DFT results

PBEsol gives the point defect In_Zn (site 2 of 8) in trigonal ordered ZnS₀.₃₇₅Se₀.₅Te₀.₁₂₅ (#156) (substituted fraction x = 1/24) an energy of substitution of 1.64 eV.

HSE12s predicts that the point defect Biᵢ[0] in orthorhombic Bi₂Sn₂Ca (#63) (30 atoms/cell) has a DOS within ~0.4 eV of E_F of 0.427 states/eV per atom.

HSE06 gives Hf substituting for Ta (6-fold site) in ZrTa2 (P63/mmc) (1 in 24) an energy of substitution of 0.71 eV.

r2SCAN predicts that the point defect V_Cl[0] in a sheet of ZrCl (36 atoms/cell) has a thickness excluding van der Waals radii of 6.135 angstrom, an average displacement of first-nearest-neighbor atoms away from the defect site of 0.013 angstrom and a largest host-atom relaxation distance of 0.050 angstrom.